Computed values

* MgSc₄Ag, (101) slab, t ≈ 13 Å, outermost Sc atoms replaced with Zr: r2SCAN meta-GGA WF 3.4 eV
* Ta₂Ru₃Al (space group P4/mmm), (1 0 1) surface, 5.9-Å-thick slab: HSE06 hybrid DFT WF 3.8 eV